Simulation summary

Within r²SCAN ΔSCF on r²SCAN+rVV10 geometries, a C atom (bonded to H, N and 2 C; one of 2 alike) of intact adsorbed SiH3(NiPr2) on adsorbate-free Cu (111) facet (coverage 1.14 per nm²) (remark: not checked against measurements; at best metastable, as a reacted form is lower; the hole is probably overscreened in this small cell) is found to have a core-level C 1s binding-energy shift (relative to C bonded to H, N and 2 C in gaseous SiH3(NiPr2), after adding the adsorbate-free surface's work function) of -0.86 eV and a final-state (screening) part of the C 1s shift (relative to C bonded to H, N and 2 C in gaseous SiH3(NiPr2), after adding the adsorbate-free surface's work function) of -1.92 eV.
Pt at a substitutional site in Ag was studied in RPBE (remark: the same calculation in PBEsol missed its lab check), where its relaxation volume equals -4.6 Å³, its slope of the formation energy with tensile biaxial strain in the (111) plane equals 24 meV/% and its slope of the formation energy with tensile strain under uniaxial stress along [100] equals 3 meV/%.
A Si atom (bonded to 3 Si at 2.30 to 2.36 Å; 0.0 Å from the defect's centre; 1.8 Å into the Si from the interface) at a Si dangling bond (backed by three Si, a centre of the Pb family) (charge -1; 1.8 Å into the Si from the interface) in a stack of atomistic model 2 of SiO₂ on the (110) surface of silicon was studied in HSE06 ΔSCF (remark: atoms' shifts narrowly missed their lab check; one small model of the interface; the frozen core made Si's shifts 12% too large in test molecules), where its core-level Si 2p binding-energy shift (relative to the same atom without the defect) equals -1.47 eV.
An O atom (bonded to 3 Zn; 3.54 Å from the defect) at interstitial H (charge +1; as a hydroxyl; nearest metals Ga at 2.3 Å, Zn at 2.6 Å, Ga at 2.7 Å, Zn at 2.9 Å and Zn at 3.1 Å) in amorphous gallium-zinc oxide (1:5 Ga:Zn) was studied in r2SCAN (remark: such values missed their lab check; a learned potential made the glass), where its quadrupole coupling C_Q of ¹⁷O equals 4.23 MHz and its field-gradient asymmetry η equals 0.67.
Gd substituting for Hf in monoclinic HfO₂ (in the growth that favours it most, with chemical potentials relative to the elements of -7.92 eV for Gd and -9.21 eV for Hf) was studied in r²SCAN with HSE06 band edges (remark: the guest's 4f shell is frozen; not checked against measurements), where its formation energy with Fermi level at valence band top (charge +1) equals 1.64 eV, its formation energy with Fermi level at valence band top (charge -1) equals 2.87 eV and its formation energy with Fermi level in mid gap equals 0.02 eV.
Interstitial F in α-quartz SiO₂ (space group P3₂21) (charge 0, spin 1/2, about C1 symmetry, nucleus: Si with 4 O at 1.61 to 1.62 Å, 6.52 Å from the atom with the most spin) was studied in PBEsol on HSE06 geometries (remark: the isotropic part lacks core polarization), where its isotropic ²⁹Si hyperfine coupling a equals -2.36 MHz and its axial ²⁹Si hyperfine coupling b (A∥ = a + 2b) equals -0.31 MHz.
Nd-doped, O-deficient tetragonal HfO₂ (P42/nmc) with Nd on 6.25% of cation sites and compensating vacancies on 1.56% of O sites (stress-free, one quasi-random Hf30Nd2O63 cell) was studied in r²SCAN+rVV10 (remark: this method missed its lab check; the tetragonal cell is distorted, and is tetragonal only on average), where its energy relative to the polar Pca21 phase equals 31.6 meV per formula unit.
Within r2SCAN, the 180° domain wall on (21-30) in wurtzite GaN (an IDB* with a kink every 2½ cells, whose step moves those kinks) (remark: not checked against measurements) is found to have a wall energy of 366.6 mJ/m², a barrier for the whole wall to move one step of 207.9 mJ/m² and a change in polarization across the wall of 267.2 μC/cm².
the Al_Hf defect in a Mo(110)/monoclinic HfO₂(010)/Mo(110) capacitor (O excess of 5.6 nm⁻²) (5.4 Å from the electrode's outer plane at interface 1, in the monoclinic HfO2, at a site bonded to 7 O, 9.4×10¹³ per cm²) was studied in r2SCAN (remark: one site in one model; not checked against measurements), where its formation energy at the electrode's Fermi level (against fcc Al and hcp Hf) equals 2.55 eV.
Within r²SCAN on r²SCAN+rVV10 geometries, a C atom (bonded to 3 H and N; one of 3 alike) of gaseous trihydrido(trimethylamine)aluminium (AlH3(NMe3)) (isolated molecule) is found to have a Bader charge of C (ground state) of 0.40 e and a Bader charge of C (with the core hole, counting its charge) of -0.80 e.
aluminum- and phosphorus-doped TiO₂ anatase (1 Al and 1 P in place of titanium in 8 formula units) (lowest arrangement found, stress-free, space group P1, the ideal anatase cell's axes a ≤ b, single domain at 0 K and fixed strain) was studied in r²SCAN+rVV10 with PBEsol's Born charges and ε∞ (remark: this method missed its lab check; the cell is polar, so this may be a frozen ferroelectric's response), where its mean static permittivity equals 30.3, its static permittivity along a equals 30.6, its static permittivity along b equals 41.5 and its static permittivity along c equals 18.8.
Within rev-vdW-DF2, an ordered monolayer of the thiol C7H8S (R-SH → RS* + ½ H2, R = benzyl) on bare Au(111) (4.58 molecules per nm², 2 per cell) (remark: this kind of calculation missed its lab check; without the metal adatoms that real thiolates bind; such changes were mostly too negative; without the herringbone reconstruction) is found to have a change in work function on coating of -1.46 eV.
a single gas-phase pair of neutral V and Y atoms (lowest electronic state found, spin-unrestricted) was studied in scalar-relativistic CCSD(T) (remark: unlike r2SCAN's), where its net number of unpaired spins (2.2 Å apart) equals 6.
SiCl₂OH* → SiClOH* + Cl* on the Si-terminated (10-11) surface of hexagonal MoSi₂ was studied in harmonic transition-state theory on rev-vdW-DF2 (remark: this method missed its lab check on barriers), where its log10 of the forward rate constant in s⁻¹ (200 °C) equals 8.7, its log10 of the forward rate constant in s⁻¹ (300 °C) equals 9.5, its log10 of the forward rate constant in s⁻¹ (400 °C) equals 10.0 and its log10 of the backward rate constant in s⁻¹ (300 °C, per site at unit coverages) equals 6.4.
An O atom (bonded to 1 In and 3 Zn at 1.94 to 2.20 Å) in amorphous indium gallium zinc oxide with an atomic ratio of In:Ga:Zn = 1:1:2 (defect-free, quenched sample 1) was studied in r²SCAN with semicore states (remark: such values missed their lab check; a learned potential made the glass; the sign means little, as η is near 1), where its quadrupole coupling C_Q of ¹⁷O equals -1.66 MHz.
Interstitial Co in wurtzite InN (space group P63mc) (with the pure elements as reservoirs) was studied in rev-vdW-DF2 with HSE06 band edges (remark: an unsure finite-size correction; a lower state may be missing; not checked against measurements), where its formation energy with Fermi level in mid gap equals 1.48 eV and its most stable charge with Fermi level in mid gap equals 2 e.
solid Ti(C4H12AsClN2)(NMe2)Cl3 (C4H12AsClN2 has SMILES CN(C)[As](Cl)N(C)C) (molecular crystal, space group P21/c, 4 formula units per primitive cell) was studied in rev-vdW-DF2, where its mean Ti-Cl bond length equals 2.337 Å, its mean Ti-N bond length equals 2.216 Å, its mean Ti-As bond length equals 3.149 Å, its shortest intermolecular Cl-H contact equals 2.70 Å, its shortest intermolecular As-Cl contact equals 3.49 Å and its shortest intermolecular C-H contact equals 2.79 Å.
Within transition-state theory on ωB97M-V//r²SCAN+rVV10 with a CCSD(T) cluster correction, the reaction BCl3(g) + H* → BCl2* + HCl(g) (exchange with a surface group; the two bonds swap partners) at a surface Ge atom on Ge(001) surface with a 2×1 surface unit cell and H termination (2.56 nm² cell) (remark: not checked against measurements) is found to have a log10 of the rate of crossing the barrier in s⁻¹ (from the gas at 1 Torr, per free site, 300 °C) of -9.1, a log10 of the rate of crossing the barrier in s⁻¹ (from the gas at 1 Torr, per free site, 400 °C) of -7.4, a log10 of the rate of crossing the barrier in s⁻¹ (from the gas at 1 Torr, per free site, 500 °C) of -6.1, a log10 of the rate constant of crossing the barrier in s⁻¹ (from the adsorbed state, 300 °C) of 0.4, a log10 of the rate constant of crossing the barrier in s⁻¹ (from the adsorbed state, 400 °C) of 2.3 and a log10 of the rate constant of crossing the barrier in s⁻¹ (from the adsorbed state, 500 °C) of 3.7.
Within LC-ωPBE-D3(BJ)/SMD//B3LYP-D4 with no outer waters, the aqueous conversion of [Fe(NO2)(H2O)5]²⁺ (pentagonal bipyramidal, sextet, ligand bound by 2 O) to [Fe(NO2)(H2O)5]²⁺ (octahedral, sextet, ligand bound by 1 N) (ligand, in any protonation state: nitrite) (remark: not checked against measurements) is found to have a standard Gibbs energy change at 25 °C of 10.9 kJ/mol.
The reaction Ru(tmm)(CO)3 → Ru(tmm)(CO)2* + CO (Ru(tmm)(CO)3 = tricarbonyl(trimethylenemethane)ruthenium) at a full inhibitor layer of 3-hexyne (bound by hexyne + H* → C6H11*; 2.8 per nm²) on model native oxide of Cu: Cu₂O(100), bridging OH coverage 5.6 per nm² (1.43 nm² cell, gas at 10 Pa) was studied in transition-state theory on r²SCAN+rVV10 (remark: not checked against measurements; a higher saddle may lie on the way; an unconfirmed saddle; the separated products may be too high; with estimated vibrations), where its log10 of the net rate per site in s⁻¹, ignoring competing reactions (150 °C) equals -27.3, its log10 of the net rate per site in s⁻¹, ignoring competing reactions (250 °C) equals -22.3 and its log10 of the net rate per site in s⁻¹, ignoring competing reactions (350 °C) equals -18.9.
Within rev-vdW-DF2, the surface dissociation step Rh(C₂H₅)F* + * → Rh(C₂H₅)* + F* on Al/Rh-terminated RhAl(110) is found to have a Rh-F distance in the transition state (breaking bond) of 2.77 Å, a magnitude of the transition state's imaginary frequency (rigid slab) of 129 cm-1, a net Bader charge on the adsorbate in the transition state of -1.40 e and a zero-point correction to the forward barrier of -0.02 eV.
Within LAK on r²SCAN geometries, an O atom (neighbours Zn at 1.89 Å (which has 4 O), In at 2.07 Å (3 O), In at 2.15 Å (5 O); 2.95 Å from the defect) at an O vacancy holding one H (charge 0; as H on metal; the missing O was bonded to 2 In, 1 Ga and 1 Zn; nearest metals Zn at 2.0 Å, Ga at 2.2 Å, In at 2.6 Å, In at 2.9 Å and Ga at 3.2 Å) in underdense amorphous InGaZnO₄ of density 4.75 g/cm³ (remark: a learned potential made the glass; this form is never the stable one in HSE06) is found to have a net s spin on the atom (in its PAW sphere) of 0.008 electrons and a net p spin on the atom (in its PAW sphere) of 0.080 electrons.
Ga-doped, O-deficient tetragonal Hf₀.₅Zr₀.₅O₂ (P42/nmc) with Ga on 6.25% of cation sites and compensating vacancies on 1.56% of O sites (stress-free, one quasi-random Hf15Zr15Ga2O63 cell) was studied in r2SCAN (remark: not checked against measurements; the tetragonal cell is distorted, and is tetragonal only on average), where its mean optical permittivity equals 4.82.
Within r²SCAN molecular dynamics, one impact of a neutral 14 eV Ar atom on (0001) facet of a graphite crystal (incident at 60° from the normal, on a line that passes 1.38 Å from C at the top and 1.31 Å from C at the top, slab at 0 K, depths below the host's highest atom, negative above it) (remark: one trajectory, not a mean) is found to have a kinetic energy of the slab (at 43.9 fs) of 0.98 eV, a kinetic energy of the slab (at 51.4 fs) of 1.55 eV, a kinetic energy of the slab (at 70.5 fs) of 1.98 eV, a kinetic energy of the slab (at 89.8 fs) of 1.89 eV, a kinetic energy of the slab (at 118.5 fs) of 1.63 eV and a kinetic energy of the slab (at 137.7 fs) of 2.05 eV.